DFT results

[r²SCAN+U] monoclinic cobalt manganese fluoride Co2Mn3F10 [C2/m, monoclinic]: formation energy = -2.69 eV atom⁻¹
[r²SCAN+rVV10] monoclinic sodium tin selenide Na2SnSe3 [Cc, monoclinic]: formation energy = -0.90 eV atom⁻¹